R-3c Al2O3(0001)/Fm-3m Al(111) interface; r2SCAN+rVV10 (remark: this method missed its lab check); cross-plane DC dielectric constant of the film 11.3
R-3c AlF3(11-20) on Fm-3m Au(110); r2SCAN+rVV10 (remark: this method missed its lab check); cross-plane DC dielectric constant of the film 4.80
Fm-3m BaF2(110)/P42/mnm RuO2(100) interface; r2SCAN+rVV10 (remark: this method missed its lab check); cross-plane DC dielectric constant of the film 7.42
I-42d SiO2(110)/P63/mmc Ru(10-11) interface; r2SCAN+rVV10 (remark: this method missed its lab check); cross-plane DC dielectric constant of the film 3.78
P42/mnm MgF2(110) on Fm-3m TaN(100); r2SCAN+rVV10 (remark: this method missed its lab check); cross-plane DC dielectric constant of the film 5.39
P4/nmm LaOF(001)/Fm-3m TaN(100) interface; r2SCAN+rVV10 (remark: this method missed its lab check); cross-plane DC dielectric constant of the film 10.7
Pnma LaLuO3(100)/Fm-3m Pt(100) interface; r2SCAN+rVV10 (remark: this method missed its lab check); cross-plane DC dielectric constant of the film 25.5
P-3m1 La2O3(0001)/Im-3m W(111) interface; r2SCAN+rVV10 (remark: this method missed its lab check); cross-plane DC dielectric constant of the film 25.2
Fm-3m CaF2(111) on Fm-3m Cu(111); r2SCAN+rVV10 (remark: this method missed its lab check); cross-plane DC dielectric constant of the film 6.91
Fm-3m BaF2(111)/I4/mmm WSi2(110) interface; r2SCAN+rVV10 (remark: this method missed its lab check); cross-plane DC dielectric constant of the film 7.39
Pnma SrHfO3(001)/Pm-3m NiAl(110) interface; r2SCAN+rVV10 (remark: this method missed its lab check); cross-plane DC dielectric constant of the film 26.4
P21/c La2SiO5(100)/Im-3m Ta(100) interface; r2SCAN+rVV10 (remark: carriers leaked into the film; this method missed its lab check); cross-plane DC dielectric constant of the film 13.6